First-principles data

At the DFT (PBEsol) level, Ca₂O₆RuZn (I4/m) shows a magnetic moment of 0.20 μ_B/atom.
At the hybrid DFT (HSE06) level, HfIn₃Ti₆V₂ (Cmmm) shows an E_form of -0.10 eV per atom.
According to DFT (PBEsol), BaCa₄Cd (P4/mmm) (biaxial ε∥ = -3%, (001) plane) (remark: without LO-TO splitting) has a highest-frequency Γ mode without LO–TO splitting of 165 1/cm.
According to DSH, SrB2SiS6 (P1) (on the lattice of BaB2SiS6) has a calculated Eg^dir of 4.588 eV.
At the DFT (PBEsol) level, PbSe₅Sn₄ (R3̄m) shows an elastic stiffness c44 of 50.67 GPa, a VRH Poisson's ratio of 0.258, a speed of sound (longitudinal, polycrystalline) of 3.822 km s⁻¹, a transverse acoustic velocity vT in polycrystalline form of 2.182 km s⁻¹ and an elastic Debye temperature θD of 241.4 K.
At the DFT (PBEsol) level, La2CaAl (P4/mmm) (remark: doubtful: it relaxed to a cell whose proportions differ from the given one's by over 8%; without LO-TO splitting) shows a highest-frequency Γ mode without LO–TO splitting of 215 1/cm.
According to MACE-MPA-0 (machine-learned potential), Pt₅Ru (Cmmm) has an E_form of 0.01 eV per atom.
At the hybrid DFT (HSE06) level, Mg₂Pb₄S₃Se₃ (C2/m) (remark: doubtful) shows a hole eff. mass (directional harmonic avg.) of 0.241 m0.
At the optB88-vdW level, AgAu₃ (Cmmm) shows an atomic volume of 17.9 Å^3/atom.
At the AM05 level, NbO (Pm3̄m) shows a density of states within about 0.2 eV of the Fermi energy of 0.386 states/eV per atom.
According to DFT (r2SCAN), Ge₂Ir₂Sr (Fmmm) has a density of states within about 0.4 eV of the Fermi energy of 0.256 states/eV per atom.
At the DFT (PBEsol) level, HfGaS (P4/nmm) (remark: without LO-TO splitting) shows a highest-frequency Γ mode without LO–TO splitting of 316 1/cm.
According to hybrid DFT (HSE06), AlGaLi₂Se₄ (I4̄) has a bulk modulus B of 40 GPa.
At the DFT (PBEsol) level, CuLuSi (P6₃mc) ((0001) plane strained biaxially by +3%, remaining dimensions unchanged) shows a lowest optical-branch frequency at the BZ center (negative for an imaginary mode) of 95.42 1/cm.
At the DFT (r2SCAN) level, Pt₄Ti₃ (I4/mmm) shows a density of states within about 0.2 eV of the Fermi energy of 0.679 states/eV per atom.
According to DFT (PBEsol), Si5C2Ge3 (R3m) (at 8 GPa) (remark: without LO-TO splitting) has a highest-frequency Γ mode without LO–TO splitting of 748 1/cm.
At the DFT (r2SCAN) level, CoFe₂Ge (P4/mmm) (biaxial ε∥ = -0.5%, (100) plane) (remark: without LO-TO splitting) shows a highest-frequency Γ mode without LO–TO splitting of 281 1/cm.
At the DFT (PBEsol) level, normal spinel Mg2SnO4 (Fd-3m) shows a lowest optical-branch frequency at the BZ center (negative for an imaginary mode) of 145.5 1/cm, a lattice thermal conductivity at room temperature, averaged over x, y and z of 25.74 W/mK and an average lattice thermal conductivity of the isotopically pure crystal at room temperature of 26.89 W/mK.
According to DFT (PBEsol), HfZr2 (P6/mmm) (-0.5% biaxial strain in the (0001) plane) has a density of states within about 0.2 eV of the Fermi energy of 0.761 states/eV per atom, a mean Fermi speed of 3.883 10⁵ m/s, a ΔE vs. the undeformed cell of 0.816 meV/atom and a mean biaxial stress (tension positive) of -1.233 GPa.
At the Stillinger-Weber (force field) level, CdHgSe₄Zn₂ (P3m1) shows an atomic volume of 25.2 Å^3/atom.
According to PBEsol+SOC, CaInSY₂ (P4/mmm) (fixed CaLa₂InS cell) has a density of states within about 0.2 eV of the Fermi energy of 0.537 states/eV per atom.
According to SevenNet-0 (machine-learned potential), ZrTaC (P21/m) has an E_form of -0.66 eV per atom.
According to DFT (r2SCAN), In₂N₅P₃ (I4̄m2) (at 2 GPa) (remark: without LO-TO splitting) has a highest-frequency Γ mode without LO–TO splitting of 523 1/cm.
According to DFT (r2SCAN), Cs2YScS4 (P-3m1) has a lowest optical-branch frequency at the BZ center (negative for an imaginary mode) of 48.54 1/cm, a lattice thermal conductivity at room temperature, averaged over x, y and z of 3.596 W/mK, a κL (⊥ c, 300 K) of 4.136 W/mK, a c-axis lattice thermal conductivity at room temperature of 2.516 W/mK and an average lattice thermal conductivity of the isotopically pure crystal at room temperature of 3.602 W/mK.